First-principles data

ZnHg5Te6 [P1, no. 1] was studied in rev-vdW-DF2, where its volume equals 31.2 Å³ per atom.

Te8I [C2] (far pair) was studied in MS2 (remark: doubtful: it includes the strain energy of another functional's geometry), where its interaction energy of the pair (negative for attraction) equals -0.177 eV.

Within DFT (PBEsol), BaSrCa2Nb4O12 [I4mm, no. 107] is found to have a volume of 13.2 Å³ per atom.

Within DFT-LDA, a neutral As-site vacancy (VAs) (site 4 of 4) in GaAlAs2 [P1, no. 1] (32-atom cell, from the pure elements) (remark: doubtful: it includes the strain energy of another functional's geometry) is found to have a defect formation energy of 3.94 eV.

An isolated sheet of AgP2SbSe6 [C2, no. 5] (2 layers) was studied in DFT-LDA (remark: doubtful), where its mean electron mass equals 0.18 electron masses.

A sheet of TlGaSeTe [P3m1] (2 layers) was studied in PBE+D3(BJ), where its cleavage energy equals 0.30 J/m².

A neutral Ga-site vacancy (VGa) (site 1 of 4) in Ga4AlN4P [R3m, no. 160] (30-atom cell, from the pure elements) was studied in DFT (PBEsol), where its defect formation energy equals -0.23 eV.

Pt2Ge3 [Pnma, no. 62] was studied in DFT (PBEsol), where its lattice constant a equals 16.40 Å, its lattice constant b equals 3.404 Å, its lattice constant c equals 6.205 Å, its density equals 11.66 g/cm³, its mean distance to the nearest neighbour equals 2.496 Å and its shortest distance between two atoms equals 2.480 Å.